Simulation summary

At the r²SCAN level, Zn$_{3}$Al$_{5}$Re$_{4}$O$_{11}$N$_{5}$ (No. 160) shows a shear modulus of 112 GPa and a Young's modulus of 289 GPa.

According to r²SCAN, Be$_{5}$Sb$_{2}$Te$_{4}$ (No. 141) has a shear modulus of 41 GPa and a Young's modulus of 99 GPa.